{"compound": "orthorhombic SrMnO2Cl", "space_group": "No. 63", "method": "r²SCAN+U", "electric field gradient (EFG) Vzz at chlorine nuclei [×10²¹ V/m²]": 0.164, "electric field gradient asymmetry η at the chlorine nucleus": 0.24, "Cl quadrupolar coupling magnitude [MHz]": 0.324, "max. NQR freq. (Cl) [MHz]": 0.164}
{"compound": "FeNiGe", "space_group": "P21/m", "method": "r²SCAN", "electric field gradient (EFG) Vzz at iron nuclei [×10²¹ V/m²]": 3.99, "electric field gradient asymmetry η at the iron nucleus": 0.47, "electric field gradient (EFG) Vzz at nickel nuclei [×10²¹ V/m²]": -3.47, "electric field gradient asymmetry η at the nickel nucleus": 0.23, "Ni quadrupolar coupling magnitude [MHz]": 13.6, "max. NQR freq. (Ni) [MHz]": 6.86}
{"compound": "Na2H4TeO6", "space_group": "C2/c", "method": "r²SCAN+rVV10", "electric field gradient (EFG) Vzz at tellurium nuclei [×10²¹ V/m²]": 10.8, "electric field gradient asymmetry η at the tellurium nucleus": 0.68}
{"compound": "tetragonal CsCu4Se3", "space_group": "No. 123", "method": "r²SCAN", "electric field gradient (EFG) Vzz at cesium nuclei [×10²¹ V/m²]": -6.46, "electric field gradient asymmetry η at the cesium nucleus": 0.00, "Cs quadrupolar coupling magnitude [MHz]": 0.536, "max. NQR freq. (Cs) [MHz]": 0.115, "electric field gradient (EFG) Vzz at copper nuclei [×10²¹ V/m²]": -3.61, "electric field gradient asymmetry η at the copper nucleus": 0.22}
{"compound": "monoclinic Li2PbGeSe2S2", "space_group": "No. 5", "method": "r²SCAN", "electric field gradient (EFG) Vzz at lithium nuclei [×10²¹ V/m²]": 0.168, "electric field gradient asymmetry η at the lithium nucleus": 0.05, "Li quadrupolar coupling magnitude [MHz]": 0.163, "max. NQR freq. (Li) [MHz]": 0.081, "electric field gradient (EFG) Vzz at lead nuclei [×10²¹ V/m²]": -4.24, "electric field gradient asymmetry η at the lead nucleus": 0.52}
{"compound": "triclinic Mn3Fe2Nb(PO4)6", "space_group": "No. 1", "method": "r²SCAN+U", "electric field gradient (EFG) Vzz at niobium nuclei [×10²¹ V/m²]": -5.45, "electric field gradient asymmetry η at the niobium nucleus": 0.89, "Nb quadrupolar coupling magnitude [MHz]": 42.2, "max. NQR freq. (Nb) [MHz]": 6.55}
{"compound": "orthorhombic Au5GaAl", "space_group": "No. 74", "method": "r²SCAN", "electric field gradient (EFG) Vzz at gallium nuclei [×10²¹ V/m²]": 10.8, "electric field gradient asymmetry η at the gallium nucleus": 0.45, "Ga quadrupolar coupling magnitude [MHz]": 44.5, "max. NQR freq. (Ga) [MHz]": 23.0, "electric field gradient (EFG) Vzz at aluminum nuclei [×10²¹ V/m²]": -0.74, "electric field gradient asymmetry η at the aluminum nucleus": 0.52}
{"compound": "monoclinic Na3LiPa2S6", "space_group": "No. 12", "method": "r²SCAN", "electric field gradient (EFG) Vzz at lithium nuclei [×10²¹ V/m²]": 0.023, "electric field gradient asymmetry η at the lithium nucleus": 0.14, "Li quadrupolar coupling magnitude [MHz]": 0.022, "max. NQR freq. (Li) [MHz]": 0.011}
{"compound": "tetragonal Ba2Rh3AgSn4", "space_group": "No. 115", "method": "r²SCAN", "electric field gradient (EFG) Vzz at barium nuclei [×10²¹ V/m²]": 2.61, "electric field gradient asymmetry η at the barium nucleus": 0.20, "Ba quadrupolar coupling magnitude [MHz]": 14.9, "max. NQR freq. (Ba) [MHz]": 7.50, "electric field gradient (EFG) Vzz at silver nuclei [×10²¹ V/m²]": 6.41, "electric field gradient asymmetry η at the silver nucleus": 0.00}
{"compound": "cubic Cr12Al17", "space_group": "No. 217", "method": "r²SCAN", "electric field gradient (EFG) Vzz at chromium nuclei [×10²¹ V/m²]": -2.56, "electric field gradient asymmetry η at the chromium nucleus": 0.46, "Cr quadrupolar coupling magnitude [MHz]": 9.28, "max. NQR freq. (Cr) [MHz]": 4.80}
{"compound": "TaV2Mo2", "space_group": "R-3m", "method": "r²SCAN", "electric field gradient (EFG) Vzz at tantalum nuclei [×10²¹ V/m²]": -1.59, "electric field gradient asymmetry η at the tantalum nucleus": 0.00, "Ta quadrupolar coupling magnitude [MHz]": 122, "max. NQR freq. (Ta) [MHz]": 26.2, "electric field gradient (EFG) Vzz at vanadium nuclei [×10²¹ V/m²]": 0.30, "electric field gradient asymmetry η at the vanadium nucleus": 0.00}
{"compound": "tetragonal TaSb", "space_group": "No. 129", "method": "r²SCAN+rVV10", "electric field gradient (EFG) Vzz at tantalum nuclei [×10²¹ V/m²]": 5.28, "electric field gradient asymmetry η at the tantalum nucleus": 0.00, "Ta quadrupolar coupling magnitude [MHz]": 405, "max. NQR freq. (Ta) [MHz]": 86.8, "electric field gradient (EFG) Vzz at antimony nuclei [×10²¹ V/m²]": 6.65, "electric field gradient asymmetry η at the antimony nucleus": 0.00}
{"compound": "hexagonal V2RhC", "space_group": "No. 194", "method": "r²SCAN", "electric field gradient (EFG) Vzz at carbon nuclei [×10²¹ V/m²]": 0.05, "electric field gradient asymmetry η at the carbon nucleus": 0.00}
{"compound": "HfNbSi", "space_group": "I4/mmm", "method": "r²SCAN", "electric field gradient (EFG) Vzz at hafnium nuclei [×10²¹ V/m²]": -15.8, "electric field gradient asymmetry η at the hafnium nucleus": 0.00, "Hf quadrupolar coupling magnitude [MHz]": 1285, "max. NQR freq. (Hf) [MHz]": 275, "electric field gradient (EFG) Vzz at niobium nuclei [×10²¹ V/m²]": -2.60, "electric field gradient asymmetry η at the niobium nucleus": 0.77}
{"compound": "orthorhombic Rh2TaSi", "space_group": "No. 63", "method": "r²SCAN", "electric field gradient (EFG) Vzz at rhodium nuclei [×10²¹ V/m²]": 4.98, "electric field gradient asymmetry η at the rhodium nucleus": 0.34, "electric field gradient (EFG) Vzz at tantalum nuclei [×10²¹ V/m²]": 4.90, "electric field gradient asymmetry η at the tantalum nucleus": 0.77, "Ta quadrupolar coupling magnitude [MHz]": 376, "max. NQR freq. (Ta) [MHz]": 75.4}
{"compound": "hexagonal PdIn6Ge2", "space_group": "No. 189", "method": "r²SCAN", "electric field gradient (EFG) Vzz at palladium nuclei [×10²¹ V/m²]": 2.68, "electric field gradient asymmetry η at the palladium nucleus": 0.00, "Pd quadrupolar coupling magnitude [MHz]": 42.8, "max. NQR freq. (Pd) [MHz]": 12.9, "electric field gradient (EFG) Vzz at germanium nuclei [×10²¹ V/m²]": 2.00, "electric field gradient asymmetry η at the germanium nucleus": 0.00}